DFT results

the reaction Mo(C6H6)2* → Mo(C6H6)* + C6H6* on Mo(110) precovered with 1.1 C6H6 per nm², 1.75 nm² cell
functional: harmonic transition-state theory on r2SCAN+rVV10//rev-vdW-DF2
remark: the same calculation in rev-vdW-DF2 missed its lab check on clean surfaces' barriers; the barrier may be too high, as the path starts above the reactants' lowest state; a lower path, on which other bonds change too, may exist; the path may rise further; any barrier to entering the layer is left out; only an estimate, as no saddle converged; may be too fast, as any rise to the separated fragments isn't counted
log10(reaction probability per collision from the gas) at 300 °C, site blocking by the layer ignored: -0.1

c-In₂O₃, N interstitial defect, lowest-energy configuration for each charge state
functional: r2SCAN
remark: not checked against measurements
relaxation volume at charge +2, Fermi level at the top of the valence band: 12.6 Å^3
relaxation volume of the defect with charge +2, electron chemical potential at the CBM: 23.4 Å^3

hydroxylated α-Al₂O₃(0001) (15.3 bridging OH/nm²), ordered monolayer of the aminosilane C12H29NSi (O-H* + R-SiMe2(NMe2) → O-SiMe2R* + HNMe2, R = octyl)
functional: optB88-vdW on rev-vdW-DF2 geometries
remark: this kind of calculation missed its lab check
grafting density σ with minimum energy per molecule (σ = 2.04, 2.56 or 3.41): 2.04 molecules/nm²

a-SiO₂ (4.1 OH/nm²), reaction O-H* + MoOCl4 → O-MoOCl3* + HCl at a full inhibitor layer of butylphosphonic acid (bound by BuPO3H2 + OH* → PC4H10O3* + H2O; 3.4 per nm²), simulation cell cross-section 1.45 nm²
functional: rev-vdW-DF2//r2SCAN+rVV10
remark: not checked against measurements; one patch of a glass that a learned potential made; the slab has a lower form
ΔE, separated reactants → separated products: 1.14 eV

dissociative electron attachment to gas-phase ZrBr₄ yielding Br⁻ and ZrBr₃
functional: r2SCAN-D4//ωB97X-D3(BJ)
remark: not checked against measurements
E_th (thermochemical, 0 K): 0.95 eV

gas-phase formation of Rh(SiH₂Cl)(acac)Cl(CO) from Rh(acac)(CO) and SiH₂Cl₂ via oxidative addition, acac: acetylacetonate
functional: ωB97X-D3(BJ)
Si···Cl distance for the cleaved bond in the product: 2.64 angstrom
residual Si···Cl Mayer bond order in the product after cleavage of that bond: 0.28
Rh-Si distance in the product (new bond): 2.28 angstrom
Mayer bond order of the product's new rhodium–silicon bond: 0.93
Rh-Cl distance in the product (new bond): 2.31 angstrom
Mayer bond order of the product's new rhodium–chlorine bond: 0.86

peroxide O-O bond arising from self-trapping of holes (net charge +2) in amorphous In-Ga-Zn-O with [In]:[Ga]:[Zn] = 5:1:3, within a few Å of an O site at E_V, initially d(O–Zn) = 2.00 Å and d(O–In) = 2.09, 2.14 Å, E_F = E_C, vs. pristine film
functional: HSE06
remark: a learned potential made the glass; not checked against measurements, and a related check on crystals missed; one site in one model
E_form, charge state +2: 2.44 eV

Pt(111) (clean surface), reaction MoO2Br2 → MoO2Br* + Br*, supercell area 1.07 nm², p_gas = 10 Pa
functional: transition-state theory on optB88-vdW//r2SCAN+rVV10
remark: r2SCAN+rVV10 missed its lab check on sticking probabilities; its electronic state is in doubt
log10 of the reverse rate constant in s⁻¹ at 250 °C: 2.3

the gas-phase reaction AlMe2(hmds) → AlMe2 + hmds, hmds: bis(trimethylsilyl)amido
functional: PBE0-D3(BJ)
remark: not checked against measurements
enthalpy of bond dissociation at 298 K: 454.2 kJ mol⁻¹
reaction entropy ΔS_r (298 K, 1 bar): 207 J/(mol K)

an N vacancy near the interface of SiO2 on the polar faces of GaN, 1.3 Å into the GaN from interface 1, the Ga face, (0001), of GaN against SiO2
functional: HSE06
remark: one site in one model; the defect moves or rebonds away from this site; includes a wider rearrangement of the stack; its rebonding leaves an atom further out short of a bond; this method missed its lab check
ε(+3/+1) − E_VBM, GaN: 1.79 eV

bare Ru(0001), reaction [CH3O3S]* + HfCp(NMe2)3 → NMe2* + [CH3O3S]Hf(C5H5)(NMe2)2* (HfCp(NMe2)3 = (cyclopentadienyl)tris(dimethylamido)hafnium) at a full inhibitor layer of methanesulfonic acid (bound by MeSO3H → CH3SO3* + ½ H2; 5.7 per nm²), less one molecule per cell,, 1.57 nm² cell, gas at 10 Pa
functional: transition-state theory on r2SCAN+rVV10
remark: not checked against measurements; from a constrained structure, not a true saddle; the final products' energy is unknown; with estimated vibrations
base-10 logarithm of the per-site net rate in s⁻¹ at 150 °C, assuming no competing reactions: -33.9
base-10 logarithm of the per-site net rate in s⁻¹ at 250 °C, assuming no competing reactions: -28.7
base-10 logarithm of the per-site net rate in s⁻¹ at 350 °C, assuming no competing reactions: -25.2

amorphous In-Ga-Zn oxide (In:Ga:Zn = 1:3:2), O atom (neighbours Ga at 1.75 Å (which has 3 O), Ga at 1.86 Å (4 O); 2.83 Å from the defect) at an O vacancy holding one H (charge +1; as H on metal; the missing O was bonded to 2 Ga and 1 Zn; nearest metals Ga at 1.9 Å, Zn at 1.9 Å, Ga at 2.4 Å, Ga at 3.7 Å and Zn at 3.9 Å)
functional: HSE06 on r2SCAN geometries
remark: such values missed their lab check; a learned potential made the glass
C_Q (e²qQ/h) of ¹⁷O: -5.97 MHz
electric-field-gradient (EFG) asymmetry η: 0.84

ZnInGaO4 (R3m), Be on Zn's site
functional: r2SCAN
d_NN(Be–O) at q = +3: 1.61 angstrom
Δr(Be) from the lattice site, q = +3: 0.68 angstrom
d_NN(Be–O) at q = 0: 1.72 angstrom
Δr(Be) from the lattice site, q = 0: 0.05 angstrom

bare TiN(100) slab, HfCl4 adsorbed on a full inhibitor layer of ethanol (bound by EtOH → C2H5O* + ½ H2; 6.7 per nm²), supercell area 1.78 nm², p_gas = 10 Pa
functional: transition-state theory on rev-vdW-DF2//r2SCAN+rVV10
remark: not checked against measurements; with estimated vibrations
base-10 logarithm of the equilibrium fractional coverage of the intact adsorbate at 250 °C, without reactions: -10.4

gas-phase dissociative ionization e⁻ + Ru(acac)(CO) → Ru(acac)⁺ + CO + 2 e⁻, acac: acetylacetonato
functional: r2SCAN-D4//ωB97X-D3(BJ)
remark: not checked against measurements
E_th (thermochemical, 0 K): 9.28 eV

diamond-cubic Ge (Fd-3m), Mn interstitial defect, using elemental reference phases for the atomic chemical potentials
functional: rev-vdW-DF2 with HSE06 band edges
remark: an unsure finite-size correction; a lower state may be missing; not checked against measurements
defect formation energy with E_F halfway between the VBM and CBM: 2.25 eV
stable charge state q at midgap E_F: 1 e